Simulation summary

At the r2SCAN+rVV10 level, triclinic C14H12CuN2O8S2 (P-1) shows a magnetic polarization J of 0.031 T. At the r2SCAN meta-GGA level, MnCo2NiN (P4/mmm) shows a magnetic polarization J of 1.62 T and a spin polarization ratio at the Fermi level of -62 %. According to r2SCAN meta-GGA, monoclinic BiEuNO5 (Cm) has a magnetic polarization J of 0.73 T and a spin polarization ratio at the Fermi level of 100 %. According to r2SCAN meta-GGA, tetragonal BO5Sr3 (I4/mcm) has a magnetic polarization J of 0.098 T and a spin polarization ratio at the Fermi level of -99 %. According to r2SCAN+rVV10, monoclinic C16H14Ag2CuN6 (C2/c) has a magnetic polarization J of 0.026 T. According to r2SCAN+U+rVV10, monoclinic Cu2I6Np (C2/m) has a magnetic polarization J of 0.10 T and a spin polarization ratio at the Fermi level of 71 %. According to r2SCAN meta-GGA, monoclinic Al3PdY3 (C2/m) has a magnetic polarization J of 0.047 T and a spin polarization ratio at the Fermi level of 18 %. At the r2SCAN+rVV10 level, orthorhombic BiCLa4Sb (Cmcm) shows a magnetic polarization J of 0.063 T and a spin polarization ratio at the Fermi level of 8 %. According to r2SCAN+rVV10, monoclinic C16H12I2MnN8 (C2/c) has a magnetic polarization J of 0.12 T. At the r2SCAN meta-GGA level, cubic Eu2O6SbSc (Fm-3m) shows a magnetic polarization J of 1.25 T. According to r2SCAN meta-GGA, Ti9Co2Ru18B8 (P4/mbm) has a magnetic polarization J of 0.17 T and a spin polarization ratio at the Fermi level of 1 %. According to r2SCAN+U, monoclinic Fe3Li4Mn3O16Te2 (Cm) has a magnetic polarization J of 0.039 T.